reaction ScCp2Cl(g) + 8/3 SiH3Cl(g) → ScSi(s) + 1/6 SiCl4(g) + 2 CpH(g) + 3/2 SiCl2(g) + 3 H2(g) by ωB97M-V with measured sublimation enthalpies and rev-vdW-DF2's formation energy of the solid (remark: this method missed its lab check) -> ΔH_rxn(298 K) 3.74 eV
amorphous In-Ga-Zn-O (In:Ga:Zn = 5:1:3), In atom (bonded to 5 O; to 6 O without the defect; 2.15 Å from the defect) at an O vacancy (charge 0; the missing O was bonded to 1 In, 1 Ga and 1 Zn; nearest metals Ga at 1.4 Å, Zn at 1.6 Å, In at 2.1 Å, Zn at 3.3 Å and Zn at 3.4 Å) by LAK on r²SCAN geometries (remark: such values missed their lab check, which had only other elements; a learned potential made the glass) -> C_Q(¹¹⁵In) 253 MHz